Computed values

Crystal & Symmetry & System & Method & Remark & Result \\
\hline
Ag$_{9}$Cu(110) surface & P4/m & 18.0-Å-thick slab & HISS & doubtful & density of states within about 0.2 eV of the Fermi level 0.232 states/eV per atom \\
YbVO$_{3}$(001) surface & Pnma & 7.8-Å-thick slab & DFT-PBEsol & - & work function 3.63 eV \\
Sc$_{6}$Sn$_{2}$N(111) surface & Fm$\bar{3}$m & 20.5-Å-thick slab & HSE12 & doubtful: it includes the strain energy of another functional's geometry & surface energy 1.09 J/m2 \\
Y2Rh3Si & P63/mmc & neutral Rh vacancy, 36-atom cell & DFT-HSE06 & - & density of states within about 0.4 eV of the Fermi level 0.417 states/eV per atom \\
BaCaAg2As2 & P-3m1 & - & DFT-r2SCAN & - & calculated widest gap near the Fermi level 0.265 eV; calculated gap between filled and empty levels 0.265 eV \\
ordered PtGe$_{0.5}$Si$_{0.5}$ & P2$_{1}$/m & neutral silicon monovacancy, 32-atom supercell & DFT-PBEsol & - & density of states within about 0.4 eV of the Fermi level 0.258 states/eV per atom \\
Mo$_{2}$Ru$_{3}$Co$_{3}$ & P$\bar{6}$m2 & niobium on the molybdenum site (site 2 of 2), 1 in every 6 substituted & OFR2 & - & density of states within about 0.4 eV of the Fermi level 0.988 states/eV per atom \\
Sc$_{5}$RuNi$_{2}$ & I4/mcm & neutral nitrogen interstitial, 32-atom supercell & vdW-DF3-opt1 & - & density of states within about 0.4 eV of the Fermi level 0.900 states/eV per atom \\
NdTiGe & P4/nmm & - & DFT-HSE06 & - & calculated band gap 0.00 eV \\
Ca$_{3}$Al$_{3}$Si$_{2}$TaO$_{14}$ & P321 & neutral calcium monovacancy, 46-atom supercell & B1WC & - & calculated widest gap near the Fermi level 4.430 eV; net spin moment of the cell 2 μB; largest spin moment on one atom 0.502 μB \\
In3AlSb4 & Fmm2 & - & SevenNet-l3i5+D3(BJ) (machine-learned potential) & - & volume 33.4 Å³/atom \\
Sc$_{5}$N$_{4}$ & R$\bar{3}$m & - & DFT (LDA) & - & density of states within about 0.4 eV of the Fermi level 0.312 states/eV per atom \\
SrNi$_{4}$O$_{8}$ & R$\bar{3}$m & germanium on the oxygen site (site 2 of 2), 1 in every 16 substituted & DFT-PBEsol & doubtful: the cell isn't fully relaxed & density of states within about 0.4 eV of the Fermi level 0.453 states/eV per atom; spin polarisation near the Fermi level 58.86 %; net spin moment of the cell 2.01 μB; largest spin moment on one atom 0.727 μB \\
Sc$_{5}$Co$_{4}$Pd & P4/mmm & - & DFT-r2SCAN & - & lattice constant a 3.101 Å; lattice constant c 16.07 Å; density 6.089 g/cm³; mean distance to the nearest neighbour 2.700 Å; shortest distance between two atoms 2.679 Å \\
InTaO$_{4}$ & Cmmm & - & DFT (LDA) & doubtful: it includes the strain energy of another functional's geometry & energy of formation -2.68 eV/atom \\
Zn4STe3 & I-42m & - & PET-MAD-S 1.6 (machine-learned potential) & - & shear modulus (Hill average) 25.97 GPa; Young's modulus (Hill average) 66.79 GPa; elastic constant C11 74.63 GPa; elastic constant C12 40.23 GPa; elastic constant C13 41.08 GPa; elastic constant C33 73.74 GPa \\